cubic CuSbSn [F-43m] / r2SCAN meta-GGA / calculated band gap: 0.00 eV
CaRuPb2O6 [R-3] / DFT (PBEsol) / minimum optical phonon frequency ω_min at the Γ point (imaginary modes negative): 67.21 cm^-1
orthorhombic Pd6In3Ti2Ga [Cmmm] / SevenNet-l3i5 (machine-learned potential) (remark: without LO-TO splitting) / highest optical phonon frequency at Γ: 213 cm^-1
rhombohedral Pd3CuNi2In6 [R-3] / SevenNet-l3i5 (machine-learned potential) / volume: 19.6 A^3/atom